First-principles data

Task: estimate the r2SCAN on HSE06 geometries result for interstitial H neighboring a substitutional Pt dopant in diamond cubic Si (charge 0, spin 1/2, about Cs symmetry, nucleus: Si with 3 Si at 2.33 to 2.38 Å, 1 H at 2.35 Å and 1 Pt at 2.37 Å, 2.37 Å from the atom with the most spin, mean of 2 alike) (remark: the isotropic part lacks core polarization).
Answer: Si-29 contact hyperfine constant -59.3 MHz and axial component b of the ²⁹Si hyperfine tensor (A∥ = a + 2b) -18.8 MHz